Calculated properties

r²SCAN run on Al2O3/GaN(0001) with Mg_Ga near the interface, 3.5 Å into the GaN from interface 1, the Ga face, (0001), of GaN against Al2O3 (remark: one site in one model; shallow levels aren't counted) finished: stable charge across the gap of GaN = -1 e
r2SCAN+rVV10 run on Pca2₁ Hf0.5Zr0.5O2 with 12.5% Gd on cation sites, compensated by vacancies on 3.12% of O sites, (111) film at 0% biaxial strain, one quasi-random Hf14Zr14Gd4O62 cell, uniform polarization reversal with oxygen crossing the cation planes, through Pbcm (remark: not checked against measurements) finished: switching barrier = 167.3 meV per formula unit, energy of the reversed state relative to the start, with the dopants left in place = 26.0 meV per formula unit, spontaneous polarization (half the charge switched along c) = 69.8 μC/cm², spontaneous polarization (normal to the film) = 40.5 μC/cm²
LAK with a full core hole on r2SCAN geometries run on amorphous indium gallium zinc oxide with an atomic ratio of In:Ga:Zn = 2:3:1, O atom (neighbours Ga at 1.88 Å (which has 5 O), Ga at 1.89 Å (4 O), Zn at 2.10 Å (4 O), Zn at 2.12 Å (6 O)), defect-free, quenched sample 1, 1 eV broadening, energy scale calibrated to ZnO's measured peak (remark: such values missed their lab check; a learned potential made the glass) finished: onset of the O K-edge absorption (where the cross-section reaches 0.25 Mb) = 532.25 eV, centroid of the O K-edge absorption (over 528 to 548 eV) = 538.85 eV, peak energy of the O K-edge absorption (1st of 4 peaks) = 534.6 eV, peak energy of the O K-edge absorption (2nd of 4 peaks) = 538.0 eV, peak energy of the O K-edge absorption (3rd of 4 peaks) = 540.3 eV, peak energy of the O K-edge absorption (4th of 4 peaks) = 545.2 eV
HSE run on β-Ga2O3 (space group C2/m), Ca on Ga's site next to Cl on O's site, charge +1, spin 1/2, on the O site with 3 Ga at a mean 1.91 Å and the Ga site with 6 O at a mean 2.00 Å, about C1 symmetry, nucleus: Ga with 6 O at 1.92 to 2.07 Å, 2.07 Å from the atom with the most spin finished: quadrupole coupling eQVzz/h of ⁶⁹Ga = 15.4 MHz, field-gradient asymmetry η = 0.79, net spin on the atom (in its Voronoi cell) = -0.006 electrons, net s spin on the atom (in its PAW sphere) = -0.003 electrons, net p spin on the atom (in its PAW sphere) = -0.005 electrons
r2SCAN+rVV10 run on β-ZrF4(100) with one added ZrF4 unit, ligand transfer F* + TiCl4 → Cl* + TiFCl3, which hands Cl to the added Zr atom (originally bonded to 6 F; already with 1 Cl in place of as many F), 1.54 nm² cell (remark: the saddle may be that of another motion) finished: zero-point correction to the activation barrier (from the adsorbed state) = -0.01 eV, zero-point correction to the transition-state energy (relative to the separated reactants) = 0.03 eV
HSE run on nitrided GeO2 on Ge(001), Ge atom (bonded to 3 Ge at 2.53 to 2.64 Å; 0.0 Å from the defect's centre; 0.5 Å into the Ge from the interface) at a Ge dangling bond (backed by three Ge) (charge -1; 0.5 Å into the Ge from the interface) in a stack (remark: one small model of the interface) finished: intrinsic-atomic-orbital (IAO) charge of Ge (ground state) = -0.07 e
r²SCAN run on diamond-cubic Ge (space group Fd-3m), S on Ge's site next to a vacancy of Ge, in its lowest form at each charge finished: lowest principal value of the elastic dipole (positive if it expands the crystal) (charge +1, Fermi level at the valence band top) = -16.3 eV, middle principal value of the elastic dipole (positive if it expands the crystal) (charge +1, Fermi level at the valence band top) = -7.2 eV, highest principal value of the elastic dipole (positive if it expands the crystal) (charge +1, Fermi level at the valence band top) = 4.1 eV
LAK on r2SCAN geometries run on amorphous In-Ga mixed oxide with a molar In-to-Ga ratio of 1:1, In atom (bonded to 4 O; 3.57 Å from the defect) at an O vacancy with one H 2.5 Å away (charge -1; as H on metal; the missing O was bonded to 3 In; the metals nearest to the vacant site are In at 1.6 Å, In at 1.9 Å, In at 2.2 Å, Ga at 3.2 Å and In at 3.5 Å) (remark: such values missed their lab check, which had only other elements; a learned potential made the glass; metals trap two of the electrons, and in HSE06 such forms are almost never as stable as charge +1; the sign means little, as η is near 1) finished: quadrupole coupling C_Q of ¹¹⁵In = 282 MHz
HSE run on 3C-carborundum (space group F-43m, No. 216), nitrogen-vacancy pair (N_C–v_Si), 3C polytype, charge -1, spin 1, about C3v symmetry finished: net spin on all the C atoms = 1.92 electrons, net spin on all the N atoms = 0.00 electrons, net spin on all the Si atoms = 0.08 electrons
HSE run on O vacancy near the o-HfO2(100)/a-Al2O3 interface, 1.3 Å into the amorphous Al2O3 from interface 1, at a site bonded to 3 Al (remark: one site in one model; includes a wider rearrangement of the stack; not converged with the cell's size; a lower structure may be missing; this method missed its lab check) finished: transition level above valence band of orthorhombic HfO2 (+2/0) = 3.93 eV, transition level below conduction band of orthorhombic HfO2 (+2/0) = 2.10 eV, transition level above valence band of amorphous Al2O3 (+2/0) = 3.56 eV, transition level below conduction band of amorphous Al2O3 (+2/0) = 1.88 eV
RPBE on rescaled r2SCAN geometries run on ScAl (space group Pm-3m, No. 221), freestanding [100]-oriented nanowire, 1.08 nm in diameter,, 16 atoms per repeat, as Al8Sc8, 300 K, current along the wire (remark: not checked against measurements; functionals differ widely on its moments; its moments gain little, and may vanish with more k-points) finished: ballistic conductance = 7.35 G₀, ballistic conductance per cross-sectional area = 0.612 ×10¹⁵ S/m², ratio to the bulk's ballistic conductance per area = 1.61, ratio to the bulk's conductivity (at the same constant relaxation time) = 1.53
PBEsol on HSE06 geometries run on HfZrO4 (space group Pc), Ag on Hf's site, polar orthorhombic phase, Hf and Zr in alternate (001) planes, charge -2, spin 1/2, about C1 symmetry, nucleus: Zr with 7 O at 2.05 to 2.24 Å, 3.44 Å from the atom with the most spin (remark: not checked against measurements) finished: quadrupole coupling eQVzz/h of ⁹¹Zr = -18.9 MHz
r²SCAN run on low-density amorphous structure of InGaZnO4 at 5.24 grams per cubic centimetre, H atom (neighbours Ga at 1.64 Å (which has 4 O), Zn at 1.82 Å (3 O); nearest O at 2.73 and 2.80 Å) at an O vacancy holding two H (charge 0; as two H on metals; the missing O was bonded to 1 In, 1 Ga and 1 Zn; nearest metals Ga at 1.7 Å, Zn at 2.0 Å, In at 2.6 Å, Zn at 3.0 Å and In at 3.6 Å) (remark: such values missed their lab check, which had only other elements; a learned potential made the glass; includes a lasting rearrangement of the glass) finished: quadrupole coupling C_Q of ²H = 0.070 MHz, field-gradient asymmetry η = 0.24
HSE run on interstitial O near the orthorhombic HfO2(100)/amorphous SiO2 interface, 0.1 Å into the orthorhombic HfO2 from interface 1, bonded to 4 Hf at charge +1, bonded to 3 Hf at charge -2 (remark: one site in one model; the defect moves or rebonds away from this site; this method missed its lab check) finished: isotropic O-17 hyperfine coupling of the atom with the most spin (charge state +1) = -47.9 MHz
unimolecular rate theory on r2SCAN-D4//PBE0-D3(BJ) run on gaseous Pt(CH3)3Cp, 10 Pa in 100 Pa of N2 (remark: the same calculation in ωB97M-V missed its lab check on main-group rates; faster routes may be missing) finished: log10 of an upper bound on the total one-step unimolecular decomposition rate in s⁻¹ (300 °C) = 0.5
HSE06 ΔSCF on r2SCAN+rVV10 geometries run on hydroxylated (1-102)-oriented α-Al2O3 slab with 4.1 singly coordinated and 4.1 bridging OH groups per nm², surface O atom (bonded to 2 H and Al; accepting an H bond from O, donating an H bond to O; 0.1 Å above the adsorbate-free surface's top heavy atom) beside reacted HCl (split into Cl (on Al) and H (on O)), coverage 0.82 per nm² (remark: its lab check passed, but had no case like this; other products may be lower) finished: core-level O 1s binding energy (from the vacuum level of the adsorbate-free surface, calibrated to one measured line) = 538.98 eV, core-level O 1s binding-energy shift (relative to the substrate's own line) = 3.22 eV
CCSD(T)//ωB97X-D3(BJ) run on gas-phase dissociative electron attachment e⁻ + LaH(OEt)2 → LaH(OEt) + OEt⁻ (remark: not checked against measurements) finished: thermochemical threshold energy at 0 K = 3.21 eV
r²SCAN run on Ir (space group Fm-3m), free-standing 3.95 nm thick (110) film, 29 atomic layers, 300 K, current along [001] (remark: not checked against measurements; a lower magnetic state may have been missed) finished: ballistic conductance per width = 67.1 G₀/nm, ballistic conductance per cross-sectional area = 1.32 ×10¹⁵ S/m², ratio to the bulk's ballistic conductance per area = 0.651, ratio to the bulk's conductivity (at the same constant relaxation time) = 0.429
harmonic transition-state theory on rev-vdW-DF2 run on elementary step SiF2I2* → SiFI2* + F* on the Si-terminated (210) surface of HfSi (cell with b < c < a) (remark: this method missed its lab check on barriers; it probably has a faster way to split) finished: log10 of the backward rate constant in s⁻¹ (300 °C, per site at unit coverages) = -2.2, log10 of the reaction probability per collision from the gas (300 °C) = 0.0
r²SCAN run on TiAl3 (titanium trialuminide) (space group I4/mmm, No. 139), sulfur trapped by the titanium vacancy, S next to 3 Ti and 9 Al, one Al atom moved from its own site to a site of Ti finished: vibrational energy ħω of S in the fixed host (lowest of three modes) = 24 meV, vibrational energy ħω of S in the fixed host (middle of three modes) = 30 meV, vibrational energy ħω of S in the fixed host (highest of three modes) = 31 meV
rev-vdW-DF2 run on reaction Pt(CH3)2(cod)(g) + 1/2 CH3OH(g) → Pt(s) + 5 C2H2(g) + 1/2 CO(g) + 5 H2(g), cod: 1,5-cyclooctadiene (remark: this method missed its lab check, putting depositions too far uphill) finished: electronic reaction energy = 13.39 eV, reaction free energy with each gas at 1 bar (200 °C) = 5.56 eV, reaction free energy with each gas at 1 bar (300 °C) = 4.24 eV, reaction free energy with each gas at 1 bar (400 °C) = 2.89 eV
harmonic transition-state theory on rev-vdW-DF2 run on reaction Al(N(CH3)3)* → Al* + N(CH3)3* on Al-terminated D023-ZrAl3(110) (remark: this method missed its lab check on barriers) finished: log10 of the forward rate constant in s⁻¹ (200 °C) = 9.4, log10 of the forward rate constant in s⁻¹ (300 °C) = 10.1, log10 of the forward rate constant in s⁻¹ (400 °C) = 10.6, log10 of the backward rate constant in s⁻¹ (300 °C, per site at unit coverages) = 7.3
GGA-PBEsol run on otherwise H-terminated Si(110), band of the Si-H stretch of SiH bonded to three Si (2 modes per cell) beside the reacting site before the step SiHCl3(g) → SiHCl2* + Cl* (at two bonded surface atoms (bare Ge and bare Ge)), 1.3 nm² cell (remark: not checked against measurements) finished: infrared intensity (per cell, field normal to the surface) = 12 km/mol
LDA on r2SCAN+rVV10 geometries run on a shorted capacitor of polar (Pca21) ZrO2 (111) between Ru(0001) electrodes, 6 cation planes thick, hcp Ru strained to fit the film, abrupt single-domain model, polarization counted from cubic fluorite, with 1/2 O removed for each outermost cation at its top interface, polarized away from the top interface (remark: not checked against measurements) finished: out-of-plane electric field in the film (negative if it opposes the polarization) = 2.5 MV/cm